r²SCAN run on Mg6In2Ga (P-62m), neutral Ga interstitial, 27-atom cell, from the pure elements (remark: doubtful) finished: formation energy = 1.56 eV
r²SCAN run on strontium tantalum oxide Sr6TaO8 (Fm-3m, No. 225), substitutional Na impurity at the Sr site (Na_Sr), sublattice concentration 1/12 finished: density of states within about 0.4 eV of the Fermi level = 0.207 states/eV per atom
r²SCAN run on ZrFe6P4 (P-6m2), neutral P-on-Fe antisite (11-fold site), 33-atom cell, from the pure elements finished: formation energy = 2.07 eV
r²SCAN run on A15 V3Pd (Pm-3n, No. 223), substitutional As impurity at the Pd site (As_Pd), sublattice concentration 1/8 finished: lattice constant a = 4.772 Å, mean distance from the doped site to its 12 nearest neighbours = 2.617 Å, change in volume per atom = -0.568 %
GGA-PBEsol run on iridium nickel silicide IrNiSi (P4/nmm, No. 129) finished: density of states within about 0.4 eV of the Fermi level = 0.817 states/eV per atom
r²SCAN run on B4CO4, (110) slab, approximately 12 Å thick, indexed in the ordered unit cell, with S on the outermost O sites finished: electron affinity = 3.88 eV
rev-vdW-DF2 run on magnesium aluminum selenide Mg2Al2Se5 (P-3m1, No. 164), substitutional Zn impurity at the Al site (Zn_Al), sublattice concentration 1/8 (remark: doubtful: the moment doesn't fit the electron count, so bands are partly filled on this k-mesh) finished: net spin moment of the cell = 0.554 μB, largest spin moment on one atom = 0.085 μB
r²SCAN run on ZrCd intermetallic (P4/nmm, No. 129), (110) slab, 4.3 Å slab finished: work function = 3.69 eV
DFT-LDA run on CaY2Ru intermetallic, (110) slab, ca. 10 Å thick, in the ordered crystal's own setting finished: work function = 3.29 eV
r2SCAN+D3(BJ)-ATM run on Ca5Pd2 (C2/c), (001) surface, 3.8 Å film finished: work function = 2.65 eV
r²SCAN run on Ti3Co2Cu3 intermetallic (P-62m, No. 189) finished: calculated band gap = 0.00 eV
DFT-LDA run on magnesium nickel silicide MgNiSi (P4/nmm, No. 129), neutral native Mg interstitial (Mg_i), 48-atom cell, chemical potentials of the pure elements (remark: doubtful: it includes the strain energy of another functional's geometry) finished: formation energy = 1.18 eV